Calculated properties

Within optB86b-vdW+SOC, In$_4$Cr$_2$Ca (I4/mmm, no. 139) (remark: not the ground state) is found to have a DOS within ~0.2 eV of E$_F$ of 0.600 states/eV per atom, a largest local magnetic moment (spin contribution) of 3.516 μ_B and a maximum absolute m$_{orb}$ over all atomic sites of 0.017 μ_B. Within r2SCAN, InAl5P6 (C222) is found to have a length of lattice vector a of 5.541 angstrom, a length of lattice vector b of 16.61 angstrom, a c-axis length of 5.540 angstrom, a D$_{calc}$ of 2.837 g/cc, a nearest-neighbor distance averaged over all atoms of 2.384 angstrom and a minimum first-shell distance around P of 2.366 angstrom. Within r2SCAN+SOC, ScIr2Cd (Fm-3m) (on the lattice of ScIr2In) is found to have a DOS within ~0.2 eV of E$_F$ of 0.492 states/eV per atom. Co$_4$Ir$_2$V$_3$Ta (Pmc2$_1$, no. 26) was studied in PBEsol, where its atomic volume equals 12 A^3/atom.